Simulation summary

With r2SCAN, we obtain for BaSc4S6 (space group Cmcm) a mean Bader basin volume (Ba) of 24.2 Å³, a mean Bader basin volume (Sc) of 10.7 Å³ and a mean Bader basin volume (S) of 27.1 Å³.
With r²SCAN+rVV10, we obtain for C16H28Cl2Pt (space group P-1, triclinic) a mean Bader basin volume (Pt) of 20.2 Å³, a mean Bader basin volume (C) of 8.3 Å³, a mean Bader basin volume (H) of 6.3 Å³ and a mean Bader basin volume (Cl) of 29.4 Å³.
With r²SCAN+rVV10, we obtain for C4H10TeS2Br4 (space group P1) a mean Bader basin volume (C) of 9.8 Å³, a mean Bader basin volume (H) of 6.2 Å³, a mean Bader basin volume (Te) of 20.4 Å³, a mean Bader basin volume (S) of 22.1 Å³ and a mean Bader basin volume (Br) of 39.5 Å³.
With r2SCAN, we obtain for Ti6AuZn5 (space group Cmmm) a mean Bader basin volume (Ti) of 12.0 Å³, a mean Bader basin volume (Au) of 24.6 Å³ and a mean Bader basin volume (Zn) of 18.1 Å³.
Calculations on Ba1 S2 (space group Immm, orthorhombic) with r²SCAN+rVV10 yield a mean Bader basin volume (Ba) of 27.4 Å³ and a mean Bader basin volume (S) of 30.9 Å³.
With r2SCAN, we obtain for Ag1 Au2 Ba6 Pd1 (space group R3, rhombohedral) a mean Bader basin volume (Ba) of 40.1 Å³, a mean Bader basin volume (Pd) of 46.5 Å³, a mean Bader basin volume (Ag) of 50.6 Å³ and a mean Bader basin volume (Au) of 50.2 Å³.
Calculations on Rb2CoNp3O12 (space group P1) with r²SCAN+U yield a mean Bader basin volume (Rb) of 30.9 Å³, a mean Bader basin volume (Co) of 7.8 Å³, a mean Bader basin volume (Np) of 14.0 Å³ and a mean Bader basin volume (O) of 16.3 Å³.
With r2SCAN, we obtain for Fe8 Nb3 Sn1 (space group P3m1, trigonal) a mean Bader basin volume (Nb) of 15.0 Å³, a mean Bader basin volume (Fe) of 12.8 Å³ and a mean Bader basin volume (Sn) of 18.8 Å³.